Relaxed structures from a DFT study of Y on Co's site at the basal ⟨a⟩ edge dislocation in Co (P63/mmc)

They can include metastable forms and reference structures, such as a clean host or a free molecule. Learned potentials proposed many of the starting structures, and made any amorphous part.

The defect in the dipole's cell (Co743Y, net moment 1230.6 μB), relaxed in RPBE with the first 506 atoms held:
744
Lattice="39.1538 0 0 0.0682 24.4975 2.1788 0 0 8.7151" pbc="T T T"
Co 9.427 5.296 0.511
Co 12.111 5.293 0.528
Co 4.012 5.225 0.642
Co 6.728 5.303 0.561
Co 14.832 5.261 0.603
Co 38.115 0.956 0.746
Co 1.569 1.085 0.725
Co 17.309 1.12 0.718
Co 4.181 1.202 0.7
Co 14.694 1.227 0.691
Co 6.795 1.272 0.68
Co 9.428 1.291 0.673
Co 12.07 1.279 0.676
Co 25.227 4.828 0.71
Co 27.77 4.785 0.712
Co 30.311 4.782 0.713
Co 32.853 4.818 0.712
Co 22.678 4.904 0.705
Co 35.397 4.888 0.71
Co 20.113 5.01 0.694
Co 37.952 4.985 0.704
Co 1.378 5.101 0.686
Co 17.511 5.135 0.667
Co 5.88 9.446 0.857
Co 10.704 9.447 0.927
Co 8.297 9.457 0.914
Co 13.114 9.45 0.887
Co 8.098 3.301 1.234
Co 10.758 3.294 1.22
Co 2.815 3.167 1.345
Co 16.056 3.208 1.316
Co 5.452 3.277 1.287
Co 13.414 3.287 1.257
Co 34.178 2.823 1.438
Co 21.295 2.939 1.408
Co 36.756 2.914 1.421
Co 0.197 3.033 1.391
Co 18.688 3.068 1.37
Co 26.546 6.84 1.409
Co 29.05 6.818 1.407
Co 31.555 6.834 1.409
Co 24.046 6.899 1.417
Co 34.058 6.886 1.416
Co 21.556 6.989 1.432
Co 36.555 6.968 1.428
Co 39.034 7.077 1.449
Co 33.972 10.98 1.388
Co 21.711 11.099 1.433
Co 36.426 11.074 1.426
Co 19.091 7.109 1.463
Co 2.326 7.209 1.496
Co 16.668 7.256 1.538
Co 19.27 11.233 1.478
Co 38.873 11.199 1.466
Co 2.159 11.333 1.507
Co 16.831 11.371 1.524
Co 38.774 15.333 1.453
Co 2.073 15.455 1.482
Co 4.541 15.55 1.504
Co 16.923 15.485 1.489
Co 7.018 15.61 1.521
Co 9.498 15.634 1.53
Co 11.977 15.621 1.527
Co 14.454 15.571 1.511
Co 4.726 7.351 1.606
Co 4.603 11.448 1.552
Co 7.053 11.51 1.598
Co 9.497 11.519 1.625
Co 11.937 11.513 1.614
Co 14.385 11.471 1.573
Co 7.105 7.394 1.748
Co 14.284 7.38 1.679
Co 9.499 7.357 1.81
Co 11.901 7.366 1.789
Co 8.084 5.301 2.708
Co 10.768 5.293 2.689
Co 13.466 5.29 2.739
Co 2.685 5.163 2.847
Co 16.184 5.202 2.819
Co 5.364 5.279 2.782
Co 24.104 8.946 2.848
Co 26.58 8.887 2.831
Co 29.059 8.865 2.824
Co 31.539 8.88 2.83
Co 34.017 8.931 2.846
Co 36.408 13.135 2.837
Co 36.815 0.895 2.934
Co 0.264 1.021 2.915
Co 2.875 1.147 2.892
Co 18.617 1.054 2.909
Co 5.487 1.244 2.867
Co 16.001 1.18 2.883
Co 8.109 1.286 2.854
Co 10.75 1.288 2.852
Co 13.384 1.26 2.861
Co 26.499 4.802 2.89
Co 29.041 4.779 2.891
Co 31.582 4.795 2.891
Co 34.124 4.849 2.89
Co 23.953 4.862 2.887
Co 36.673 4.933 2.886
Co 0.084 5.042 2.875
Co 21.398 4.954 2.88
Co 18.818 5.07 2.862
Co 21.639 9.041 2.872
Co 36.488 9.019 2.867
Co 38.945 9.135 2.894
Co 19.189 9.169 2.905
Co 2.234 9.27 2.934
Co 19.297 13.301 2.887
Co 38.848 13.268 2.879
Co 2.138 13.397 2.919
Co 16.854 13.429 2.932
Co 38.682 17.392 2.898
Co 2 17.507 2.923
Co 17 17.535 2.927
Co 4.494 17.596 2.936
Co 14.507 17.618 2.94
Co 6.996 17.656 2.944
Co 9.501 17.681 2.947
Co 12.005 17.668 2.946
Co 1.774 21.559 2.94
Co 17.234 21.588 2.938
Co 4.356 21.657 2.92
Co 6.929 21.723 2.91
Co 12.077 21.736 2.91
Co 14.652 21.68 2.919
Co 9.502 21.751 2.907
Co 16.754 9.315 2.956
Co 4.665 9.403 2.997
Co 14.325 9.43 3.032
Co 4.591 13.5 2.958
Co 14.402 13.522 2.971
Co 7.047 13.562 2.987
Co 9.499 13.581 2.998
Co 11.949 13.57 2.994
Co 38.328 21.434 2.974
Co 9.501 9.449 3.107
Co 7.091 9.462 3.068
Co 11.908 9.45 3.091
Co 6.774 3.299 3.437
Co 9.428 3.297 3.399
Co 12.088 3.293 3.412
Co 1.503 3.099 3.549
Co 17.375 3.14 3.523
Co 4.133 3.23 3.496
Co 14.736 3.26 3.465
Co 35.466 2.864 3.609
Co 19.995 3.001 3.57
Co 38.051 2.971 3.586
Co 27.798 6.824 3.586
Co 30.302 6.821 3.586
Co 22.799 6.94 3.602
Co 25.295 6.865 3.591
Co 32.807 6.855 3.591
Co 35.308 6.923 3.6
Co 20.319 7.046 3.622
Co 37.798 7.02 3.615
Co 1.109 7.141 3.646
Co 35.2 11.022 3.585
Co 37.65 11.134 3.625
Co 20.49 11.164 3.634
Co 37.553 15.265 3.612
Co 0.845 15.397 3.647
Co 3.142 19.59 3.646
Co 15.861 19.616 3.647
Co 5.689 19.667 3.643
Co 8.231 19.712 3.642
Co 10.772 19.718 3.642
Co 13.314 19.685 3.644
Co 36.955 23.383 3.635
Co 0.411 23.512 3.613
Co 18.601 23.545 3.607
Co 3.012 23.633 3.595
Co 5.606 23.722 3.579
Co 13.402 23.739 3.573
Co 15.998 23.662 3.589
Co 8.2 23.768 3.565
Co 10.802 23.773 3.561
Co 17.873 7.18 3.671
Co 3.531 7.281 3.721
Co 0.939 11.266 3.665
Co 18.051 11.304 3.68
Co 3.38 11.396 3.708
Co 15.61 11.429 3.727
Co 18.152 15.428 3.654
Co 3.305 15.506 3.672
Co 15.69 15.533 3.68
Co 5.779 15.585 3.692
Co 8.258 15.627 3.706
Co 10.738 15.632 3.709
Co 13.216 15.601 3.699
Co 0.583 19.487 3.654
Co 15.473 7.331 3.782
Co 5.828 11.487 3.755
Co 8.277 11.519 3.794
Co 10.717 11.517 3.803
Co 13.16 11.499 3.775
Co 5.916 7.396 3.861
Co 13.095 7.382 3.925
Co 8.299 7.373 3.97
Co 10.701 7.354 3.988
Co 6.728 5.302 4.919
Co 9.427 5.296 4.868
Co 12.111 5.294 4.886
Co 14.694 1.227 5.049
Co 6.795 1.272 5.037
Co 9.428 1.291 5.031
Co 12.07 1.279 5.034
Co 1.378 5.101 5.043
Co 17.511 5.135 5.024
Co 4.011 5.226 4.999
Co 14.831 5.261 4.96
Co 25.342 8.911 5.017
Co 27.82 8.871 5.004
Co 30.299 8.868 5.004
Co 32.779 8.901 5.016
Co 22.87 8.989 5.038
Co 35.254 8.971 5.035
Co 37.628 13.2 5.037
Co 38.115 0.956 5.104
Co 1.569 1.085 5.083
Co 17.309 1.12 5.075
Co 4.181 1.202 5.058
Co 25.227 4.828 5.067
Co 27.77 4.785 5.07
Co 30.311 4.782 5.07
Co 32.853 4.818 5.07
Co 22.678 4.904 5.063
Co 35.397 4.888 5.068
Co 20.113 5.01 5.052
Co 37.952 4.985 5.061
Co 20.412 9.102 5.065
Co 37.719 9.074 5.058
Co 1.014 9.201 5.09
Co 17.97 9.241 5.106
Co 3.45 9.34 5.14
Co 0.915 13.334 5.078
Co 18.077 13.368 5.088
Co 3.363 13.453 5.117
Co 15.628 13.481 5.131
Co 0.76 17.452 5.092
Co 3.245 17.555 5.109
Co 5.744 17.63 5.119
Co 13.257 17.647 5.123
Co 15.755 17.58 5.113
Co 8.248 17.673 5.125
Co 10.753 17.679 5.126
Co 0.477 21.499 5.134
Co 3.067 21.612 5.108
Co 15.941 21.639 5.106
Co 5.642 21.695 5.093
Co 8.215 21.742 5.087
Co 10.789 21.749 5.087
Co 13.364 21.713 5.092
Co 5.88 9.446 5.214
Co 15.539 9.382 5.171
Co 13.114 9.45 5.245
Co 5.819 13.536 5.153
Co 8.274 13.576 5.174
Co 10.724 13.579 5.176
Co 13.175 13.552 5.164
Co 10.704 9.447 5.285
Co 8.297 9.457 5.272
Co 5.452 3.278 5.645
Co 8.099 3.301 5.591
Co 10.759 3.294 5.577
Co 13.414 3.287 5.615
Co 0.197 3.033 5.748
Co 18.688 3.068 5.727
Co 2.815 3.167 5.703
Co 16.056 3.208 5.674
Co 33.972 10.98 5.746
Co 6.902 23.75 5.75
Co 9.5 23.775 5.739
Co 12.103 23.761 5.744
Co 34.178 2.823 5.795
Co 21.295 2.939 5.766
Co 36.756 2.914 5.778
Co 26.546 6.84 5.767
Co 29.05 6.818 5.765
Co 31.555 6.834 5.767
Co 24.046 6.899 5.774
Co 34.058 6.886 5.774
Co 21.556 6.989 5.789
Co 36.555 6.968 5.786
Co 19.091 7.109 5.82
Co 39.034 7.077 5.806
Co 21.711 11.099 5.791
Co 36.426 11.074 5.784
Co 19.27 11.233 5.835
Co 38.873 11.199 5.823
Co 38.774 15.333 5.81
Co 2.073 15.455 5.839
Co 16.923 15.485 5.847
Co 38.447 19.429 5.842
Co 1.865 19.542 5.828
Co 4.416 19.633 5.823
Co 17.138 19.57 5.829
Co 6.96 19.694 5.821
Co 9.501 19.72 5.82
Co 12.043 19.706 5.822
Co 14.587 19.655 5.824
Co 38.261 23.447 5.803
Co 1.712 23.575 5.783
Co 17.298 23.608 5.777
Co 4.309 23.683 5.766
Co 14.7 23.706 5.76
Co 2.326 7.209 5.854
Co 16.668 7.256 5.895
Co 2.159 11.333 5.865
Co 4.603 11.448 5.91
Co 16.831 11.371 5.882
Co 14.385 11.471 5.93
Co 4.541 15.55 5.861
Co 7.018 15.61 5.879
Co 9.498 15.634 5.888
Co 11.977 15.621 5.884
Co 14.454 15.571 5.869
Co 4.726 7.352 5.964
Co 14.284 7.38 6.036
Co 7.053 11.51 5.956
Co 9.497 11.519 5.982
Co 11.937 11.513 5.972
Co 7.105 7.393 6.106
Co 11.901 7.366 6.147
Co 9.498 7.357 6.167
Co 10.768 5.293 7.047
Co 5.364 5.28 7.14
Co 8.084 5.301 7.065
Co 13.467 5.29 7.097
Co 2.875 1.147 7.249
Co 5.487 1.244 7.225
Co 16.001 1.18 7.24
Co 8.109 1.286 7.211
Co 10.75 1.288 7.21
Co 13.385 1.26 7.218
Co 26.499 4.802 7.247
Co 29.041 4.779 7.249
Co 31.582 4.795 7.249
Co 34.124 4.849 7.248
Co 23.953 4.862 7.244
Co 36.673 4.933 7.244
Co 0.084 5.042 7.233
Co 21.398 4.954 7.237
Co 18.818 5.07 7.22
Co 2.685 5.163 7.205
Co 16.184 5.202 7.176
Co 24.104 8.946 7.205
Co 26.58 8.887 7.188
Co 29.059 8.865 7.181
Co 31.539 8.88 7.188
Co 34.017 8.931 7.204
Co 21.639 9.041 7.229
Co 36.488 9.019 7.225
Co 36.408 13.135 7.194
Co 19.297 13.3 7.245
Co 38.848 13.268 7.237
Co 36.815 0.895 7.292
Co 0.264 1.021 7.273
Co 18.617 1.054 7.266
Co 38.945 9.135 7.252
Co 19.189 9.169 7.262
Co 2.234 9.27 7.291
Co 16.754 9.314 7.314
Co 2.138 13.397 7.276
Co 16.854 13.429 7.289
Co 4.591 13.5 7.315
Co 14.402 13.522 7.328
Co 7.047 13.562 7.345
Co 38.682 17.392 7.256
Co 2 17.507 7.28
Co 17.001 17.535 7.285
Co 4.494 17.596 7.293
Co 14.507 17.618 7.297
Co 6.996 17.656 7.302
Co 9.501 17.681 7.305
Co 12.005 17.668 7.304
Co 38.328 21.434 7.332
Co 1.774 21.558 7.298
Co 17.234 21.588 7.296
Co 4.356 21.658 7.278
Co 6.929 21.723 7.268
Co 12.077 21.736 7.267
Co 14.652 21.68 7.276
Co 9.502 21.751 7.265
Co 4.665 9.403 7.354
Co 14.325 9.43 7.389
Co 7.091 9.461 7.426
Co 11.908 9.45 7.449
Co 9.499 13.581 7.356
Co 11.949 13.57 7.351
Co 9.501 9.449 7.464
Co 6.773 3.299 7.794
Co 9.428 3.296 7.756
Co 12.088 3.293 7.769
Co 14.736 3.26 7.823
Co 19.995 3.001 7.927
Co 38.051 2.971 7.944
Co 1.503 3.099 7.906
Co 17.375 3.14 7.881
Co 4.133 3.23 7.853
Co 27.798 6.824 7.944
Co 30.302 6.821 7.944
Co 25.295 6.865 7.948
Co 32.807 6.855 7.948
Co 35.2 11.022 7.943
Co 5.605 23.722 7.937
Co 13.402 23.739 7.93
Co 15.998 23.662 7.947
Co 8.2 23.768 7.922
Co 10.802 23.773 7.919
Co 35.466 2.864 7.967
Co 22.799 6.94 7.959
Co 35.308 6.923 7.958
Co 20.319 7.046 7.98
Co 37.798 7.02 7.973
Co 1.109 7.141 8.003
Co 17.873 7.18 8.028
Co 37.65 11.134 7.982
Co 20.49 11.164 7.992
Co 0.939 11.266 8.022
Co 18.051 11.304 8.037
Co 37.553 15.265 7.969
Co 0.845 15.397 8.005
Co 18.152 15.428 8.011
Co 3.305 15.506 8.03
Co 15.69 15.532 8.037
Co 5.779 15.585 8.049
Co 0.583 19.487 8.012
Co 3.142 19.59 8.003
Co 15.861 19.616 8.005
Co 5.689 19.667 8
Co 8.231 19.712 7.999
Co 10.772 19.718 8
Co 13.314 19.685 8.001
Co 36.955 23.383 7.993
Co 0.411 23.512 7.971
Co 18.601 23.545 7.965
Co 3.012 23.633 7.953
Co 3.531 7.281 8.078
Co 15.473 7.33 8.139
Co 3.38 11.396 8.066
Co 15.61 11.429 8.085
Co 5.828 11.487 8.112
Co 13.16 11.5 8.132
Co 8.258 15.627 8.063
Co 10.738 15.632 8.067
Co 13.216 15.601 8.056
Co 5.916 7.397 8.218
Co 8.276 11.519 8.152
Co 10.717 11.517 8.16
Co 8.298 7.372 8.327
Co 10.701 7.354 8.346
Co 13.095 7.382 8.282
Co 25.342 8.911 9.374
Co 27.82 8.871 9.362
Co 30.299 8.868 9.361
Co 32.779 8.901 9.373
Co 22.87 8.989 9.395
Co 35.254 8.971 9.392
Co 20.412 9.102 9.423
Co 37.719 9.074 9.416
Co 1.014 9.201 9.448
Co 37.628 13.2 9.395
Co 0.915 13.334 9.435
Co 18.077 13.368 9.446
Co 0.76 17.452 9.449
Co 5.642 21.695 9.45
Co 8.215 21.742 9.444
Co 10.789 21.749 9.444
Co 13.364 21.713 9.449
Co 17.97 9.241 9.464
Co 3.45 9.34 9.498
Co 15.539 9.382 9.529
Co 3.363 13.453 9.475
Co 5.819 13.536 9.511
Co 15.628 13.481 9.489
Co 8.274 13.576 9.531
Co 10.724 13.579 9.534
Co 13.175 13.551 9.521
Co 3.245 17.555 9.466
Co 5.744 17.63 9.477
Co 13.257 17.647 9.48
Co 15.755 17.58 9.471
Co 8.248 17.673 9.482
Co 10.753 17.679 9.484
Co 0.477 21.499 9.492
Co 3.066 21.612 9.465
Co 15.941 21.639 9.463
Co 1.712 23.575 10.14
Co 17.298 23.608 10.134
Co 4.309 23.683 10.124
Co 6.902 23.75 10.108
Co 14.7 23.706 10.117
Co 9.5 23.776 10.097
Co 12.103 23.761 10.102
Co 38.447 19.429 10.2
Co 1.865 19.542 10.185
Co 4.416 19.632 10.18
Co 17.138 19.57 10.187
Co 6.96 19.694 10.178
Co 9.501 19.72 10.178
Co 12.043 19.706 10.179
Co 14.587 19.655 10.181
Co 38.261 23.447 10.16
Co 19.917 0.995 0.737
Co 27.727 0.701 0.77
Co 30.335 0.738 0.783
Co 25.123 0.79 0.769
Co 32.93 0.768 0.771
Co 35.522 0.848 0.76
Co 22.525 0.872 0.753
Co 29.028 2.741 1.443
Co 23.881 2.845 1.425
Co 26.463 2.767 1.438
Co 31.606 2.772 1.44
Co 26.609 10.92 1.374
Co 29.068 10.896 1.366
Co 31.521 10.918 1.373
Co 24.155 10.989 1.401
Co 24.252 15.107 1.374
Co 33.905 15.076 1.371
Co 21.82 15.232 1.429
Co 36.333 15.201 1.416
Co 19.38 15.365 1.461
Co 29.112 16.987 2.623
Co 31.467 17.081 2.65
Co 26.667 16.925 2.684
Co 26.625 12.947 2.776
Co 29.071 12.929 2.756
Co 24.171 13.036 2.804
Co 31.52 12.963 2.765
Co 33.965 13.029 2.805
Co 21.735 13.167 2.85
Co 33.84 17.125 2.771
Co 24.328 17.168 2.78
Co 23.821 0.818 2.933
Co 34.228 0.803 2.942
Co 21.219 0.932 2.922
Co 21.921 17.293 2.863
Co 36.238 17.26 2.858
Co 19.476 17.422 2.903
Co 19.808 21.473 2.946
Co 26.432 0.732 2.954
Co 29.024 0.706 2.963
Co 31.636 0.74 2.951
Co 25.108 21.172 3.03
Co 33.11 21.212 3.034
Co 22.415 21.348 2.975
Co 35.733 21.311 2.994
Co 30.418 21.148 3.09
Co 27.762 21.291 3.273
Co 27.839 10.904 3.548
Co 30.296 10.902 3.548
Co 25.442 15.002 3.529
Co 27.878 14.97 3.489
Co 30.288 14.98 3.479
Co 32.696 15.037 3.522
Co 30.317 2.747 3.618
Co 25.173 2.798 3.608
Co 27.746 2.752 3.621
Co 32.891 2.793 3.617
Co 22.591 2.888 3.595
Co 25.379 10.949 3.567
Co 32.749 10.945 3.559
Co 22.93 11.042 3.598
Co 35.122 15.133 3.577
Co 23.032 15.166 3.584
Co 20.599 15.299 3.626
Co 26.41 23.229 3.646
Co 23.808 23.294 3.629
Co 34.362 23.285 3.65
Co 21.196 23.424 3.618
Co 23.544 19.283 3.684
Co 34.565 19.254 3.711
Co 20.958 19.402 3.658
Co 37.171 19.367 3.673
Co 18.402 19.516 3.651
Co 29.137 23.209 3.652
Co 31.756 23.214 3.656
Co 31.909 19.18 3.783
Co 26.209 19.121 3.912
Co 29.259 19.141 3.956
Co 27.882 17.136 4.738
Co 30.284 17.046 4.789
Co 27.848 12.938 4.945
Co 30.292 12.947 4.939
Co 25.496 17.025 4.905
Co 32.651 17.093 4.891
Co 25.4 12.99 4.975
Co 32.741 12.992 4.964
Co 22.954 13.099 5.006
Co 35.186 13.079 5.001
Co 20.518 13.233 5.047
Co 23.123 17.226 5.011
Co 35.032 17.193 5.002
Co 27.728 0.716 5.131
Co 30.338 0.722 5.136
Co 25.118 0.777 5.12
Co 32.937 0.773 5.123
Co 35.524 0.85 5.116
Co 22.517 0.877 5.104
Co 19.915 0.996 5.093
Co 37.453 17.324 5.061
Co 20.701 17.36 5.066
Co 18.24 17.479 5.095
Co 21.099 21.415 5.132
Co 18.514 21.536 5.117
Co 31.809 21.199 5.222
Co 23.716 21.286 5.16
Co 34.435 21.262 5.187
Co 37.039 21.377 5.158
Co 26.377 21.152 5.322
Co 29.136 21.158 5.362
Co 29.075 15.01 5.638
Co 26.61 10.918 5.73
Co 29.067 10.896 5.722
Co 31.521 10.922 5.732
Co 26.67 15.012 5.667
Co 31.487 15.003 5.68
Co 24.235 15.078 5.745
Co 33.907 15.08 5.729
Co 29.031 2.739 5.8
Co 23.882 2.844 5.781
Co 26.46 2.764 5.795
Co 31.605 2.77 5.796
Co 24.155 10.993 5.761
Co 21.815 15.231 5.786
Co 36.335 15.199 5.776
Co 19.378 15.364 5.82
Co 22.234 19.347 5.843
Co 19.673 19.461 5.831
Co 27.768 23.163 5.815
Co 30.443 23.209 5.826
Co 25.113 23.26 5.808
Co 33.063 23.25 5.834
Co 35.663 23.336 5.822
Co 22.498 23.362 5.801
Co 19.894 23.488 5.791
Co 24.814 19.195 5.877
Co 33.255 19.218 5.919
Co 35.88 19.312 5.865
Co 27.741 19.19 5.997
Co 30.622 19.157 5.963
Co 29.068 17.114 6.914
Co 26.715 17.105 6.984
Co 31.449 17.062 7.016
Co 29.082 12.938 7.108
Co 26.615 12.953 7.129
Co 31.516 12.971 7.131
Co 24.328 17.142 7.143
Co 33.829 17.14 7.131
Co 24.174 13.044 7.173
Co 33.965 13.029 7.161
Co 21.736 13.166 7.206
Co 21.924 17.298 7.223
Co 36.234 17.26 7.216
Co 26.426 0.725 7.304
Co 29.028 0.696 7.313
Co 23.815 0.835 7.29
Co 31.643 0.757 7.308
Co 34.229 0.809 7.3
Co 21.218 0.937 7.28
Co 19.476 17.421 7.261
Co 35.738 21.315 7.349
Co 22.389 21.358 7.324
Co 19.803 21.475 7.301
Co 30.546 21.206 7.422
Co 33.136 21.228 7.384
Co 24.973 21.259 7.362
Co 27.747 21.133 7.565
Co 27.872 14.939 7.792
Co 30.272 15.029 7.841
Co 25.382 10.948 7.922
Co 27.839 10.902 7.899
Co 30.294 10.902 7.903
Co 32.748 10.946 7.917
Co 32.694 15.032 7.879
Co 25.464 15.053 7.882
Co 35.119 15.138 7.932
Co 23.033 15.16 7.945
Co 27.746 2.743 7.977
Co 30.315 2.747 7.976
Co 25.174 2.798 7.967
Co 32.893 2.797 7.977
Co 22.588 2.892 7.955
Co 22.931 11.043 7.955
Co 20.6 15.299 7.982
Co 26.082 19.204 7.967
Co 29.338 19.216 8.021
Co 23.515 19.284 8.038
Co 20.951 19.404 8.015
Co 37.172 19.367 8.03
Co 18.401 19.516 8.009
Co 26.434 23.228 7.968
Co 29.108 23.195 7.977
Co 31.762 23.237 8.019
Co 23.797 23.319 7.993
Co 34.365 23.291 8.008
Co 21.192 23.429 7.976
Co 31.936 19.18 8.126
Co 34.573 19.261 8.069
Co 27.899 16.865 9.088
Co 32.633 17.074 9.246
Co 30.237 17.169 9.151
Co 27.85 12.928 9.295
Co 30.299 12.942 9.289
Co 25.392 12.99 9.323
Co 32.741 12.995 9.324
Co 25.545 17.128 9.251
Co 22.954 13.105 9.367
Co 35.186 13.079 9.357
Co 20.518 13.234 9.405
Co 23.135 17.221 9.366
Co 35.023 17.197 9.356
Co 37.45 17.323 9.418
Co 20.707 17.36 9.423
Co 18.241 17.478 9.452
Co 23.679 21.301 9.529
Co 26.217 21.318 9.528
Co 34.438 21.262 9.55
Co 21.094 21.416 9.493
Co 37.039 21.376 9.517
Co 18.513 21.536 9.476
Co 31.843 21.209 9.588
Co 29.284 21.301 9.578
Co 26.661 14.957 10.026
Co 29.084 14.957 10.009
Co 31.476 15.022 10.027
Co 19.892 23.49 10.15
Co 24.77 19.222 10.229
Co 22.233 19.344 10.204
Co 35.881 19.311 10.225
Co 19.672 19.46 10.19
Co 27.766 23.139 10.176
Co 30.475 23.241 10.21
Co 25.083 23.291 10.193
Co 33.073 23.262 10.196
Co 35.665 23.337 10.18
Co 22.487 23.374 10.164
Y 27.725 19.216 10.288
Co 30.688 19.194 10.335
Co 33.256 19.204 10.274
